First-principles data

When cesium silver lead chloride (CsAgPb₂Cl₇) (space group I-4m2) is calculated with r²SCAN+rVV10, the first-neighbor distance r(Ag–Cl) is 2.73 Å, the first-neighbor distance r(Pb–Cl) is 2.73 Å and the first-neighbor distance r(Cs–Cl) is 3.69 Å.
We ran r²SCAN+U on magnesium vanadium oxide (MgV₆O₁₅) (space group P1) and found that its first-neighbor distance r(V–O) is 1.57 Å and its first-neighbor distance r(Mg–O) is 2.04 Å.
When barium chromium sulfide (BaCrS₃) (space group Pnma) is calculated with DFT (r2SCAN), the first-neighbor distance r(Cr–S) is 2.23 Å and the first-neighbor distance r(Ba–S) is 3.22 Å.
We ran r²SCAN+rVV10 on CsAgBi2O4 (space group C2/m) and found that its first-neighbor distance r(Ag–O) is 2.03 Å, its first-neighbor distance r(Bi–O) is 2.11 Å and its first-neighbor distance r(Cs–O) is 2.98 Å.
We ran DFT (r2SCAN) on Sc₂Hf₃Al intermetallic (space group Cmmm) and found that its first-neighbor distance r(Sc–Al) is 3.05 Å, its first-neighbor distance r(Sc–Hf) is 3.07 Å and its NN Hf–Hf separation is 3.09 Å.
When Sr2ZnAl3 (space group Cm) is calculated with DFT (r2SCAN), the first-neighbor distance r(Zn–Al) is 2.72 Å, the NN Al–Al separation is 2.76 Å, the first-neighbor distance r(Sr–Al) is 3.23 Å and the first-neighbor distance r(Sr–Zn) is 3.25 Å.
When Mg₈Ag₂In intermetallic (space group Imm2) is calculated with DFT (r2SCAN), the first-neighbor distance r(Mg–Ag) is 2.77 Å and the first-neighbor distance r(Mg–In) is 2.92 Å.
We ran DFT (r2SCAN) on vanadium diantimonide (space group I4/mcm) and found that its NN Sb–Sb separation is 2.86 Å and its first-neighbor distance r(V–Sb) is 2.89 Å.
When RaFeF6 (space group C2/m) is calculated with r²SCAN+U, the first-neighbor distance r(Fe–F) is 1.76 Å and the first-neighbor distance r(Ra–F) is 2.82 Å.
We ran DFT (r2SCAN) on calcium cobalt platinum germanide (Ca₂CoPt₄Ge₃) (space group P-4m2) and found that its first-neighbor distance r(Pt–Ge) is 2.41 Å, its first-neighbor distance r(Co–Pt) is 2.51 Å and its first-neighbor distance r(Ca–Pt) is 3.17 Å.
When La₃Co₂Ga₉ intermetallic (space group Immm) is calculated with DFT (r2SCAN), the first-neighbor distance r(Co–Ga) is 2.53 Å, the NN Ga–Ga separation is 2.57 Å, the first-neighbor distance r(La–Co) is 3.09 Å and the first-neighbor distance r(La–Ga) is 3.12 Å.
We ran DFT (r2SCAN) on Sr4Pd4O11 (space group Pm) and found that its first-neighbor distance r(Pd–O) is 1.99 Å and its first-neighbor distance r(Sr–O) is 2.41 Å.
When barium metaniobate (space group P4/m) is calculated with DFT (r2SCAN), the first-neighbor distance r(Nb–O) is 1.89 Å and the first-neighbor distance r(Ba–O) is 2.80 Å.
When V₃Ni₄Pt₄ intermetallic (space group Immm) is calculated with DFT (r2SCAN), the NN Ni–Ni separation is 2.54 Å, the first-neighbor distance r(Ni–Pt) is 2.55 Å, the first-neighbor distance r(V–Pt) is 2.57 Å and the first-neighbor distance r(V–Ni) is 2.58 Å.
When lanthanum manganese carbide (LaMn₂C₃) (space group Cmcm) is calculated with DFT (r2SCAN), the NN C–C separation is 1.41 Å, the first-neighbor distance r(Mn–C) is 1.92 Å and the first-neighbor distance r(La–C) is 2.86 Å.
We ran DFT (r2SCAN) on HfPdGa₂ intermetallic (space group Pnma) and found that its first-neighbor distance r(Pd–Ga) is 2.52 Å and its first-neighbor distance r(Hf–Ga) is 2.83 Å.